chalcopyrite CuAlS₂, uniaxial strain ε = +1% along [001]; r²SCAN+D3(BJ); calculated band gap 2.3 eV; vs observed: unstrained CuAlS2 (chalcopyrite, I-42d): band gap 3.5 eV (298 K)
orthorhombic Mg₂CdSc₆Ga₃ (No. 65); HSE06 hybrid DFT; calculated band gap 0.0 eV
tetragonal TaW (No. 129); DFT (PBEsol); calculated band gap 0.0 eV
tetragonal Pb₂Hg₂ZnS₅ (No. 119); LDA+U; calculated band gap 0.7 eV
Cs2Ca2SbBi (P4mm); HISS+SOC; calculated band gap 1.7 eV
Na2MgHgF6 (R3), -0.5% uniaxial strain along [1-100]; HSEsol; calculated band gap 4.9 eV
zinc-blende GaAs; HSE06 hybrid DFT; calculated band gap 1.4 eV; vs observed: band gap 1.35 eV (ZnS type, 298 K)
tetragonal In₂AlN₃ (No. 119), (001) biaxial strain, ε = +0.75%; M06-HF; calculated band gap 7.8 eV
MgPb3Se3Te (R3m); HSE06 hybrid DFT; calculated band gap 1.7 eV
orthorhombic Ba₂SrO₃ (No. 63), at p = 3 GPa; DD-RSH-CAM; calculated band gap 5.3 eV
monoclinic As₂SSe₂ (No. 12); GW (G₀W₀@r²SCAN); calculated band gap 1.1 eV; vs observed: As2SSe2 (amorphous): optical gap 1.94 eV
MoNb (Fd-3m); DFT (PBEsol); calculated band gap 0.0 eV
orthorhombic CaCdCu₄O₆ (No. 25), ε_biax = +3% in the (100) plane, all other strains zero; OFR2; calculated band gap 0.0 eV
cubic ZrNi₂ (No. 227); PBEsol+DMFT; calculated band gap 0.0 eV
orthorhombic TiRu₂NiAl₂ (No. 65), at the lattice parameters of TiRu₂RhAl₂; DFT (PBEsol); calculated band gap 0.0 eV
Cd4HgS3Te2 (R3m); PBEsol+D3(BJ); calculated band gap 0.0 eV